compound  symmetry  case  functional  remark  result
Sc-Rh-Cu-Al compound Sc3RhCu2Al3  P-62m, no. 189  -  WC  -  DOS near EF (about ±0.2 eV) 0.842 states/eV per atom
Co6BGa2  P-62m, no. 189  no spin  MS-B86bl  doubtful: it includes the strain energy of another functional's geometry  relative energy (reference: run with ferromagnetic initial moments) 170.3 meV per Co atom